PBE0-D3(BJ) gives gaseous PbI3 a Pb-I distance (centre to ligand) of 2.811 Å, an intrinsic atomic orbital charge on the central Pb of 0.50 e and a Bader charge on the central Pb of 0.94 e.

ωB97X-D3(BJ) predicts that gaseous PbI2⁻ (doublet, anion of: lead diiodide) has a Pb-I distance (center to ligand) of 2.875 Å and a I-Pb-I angle of 100 degrees.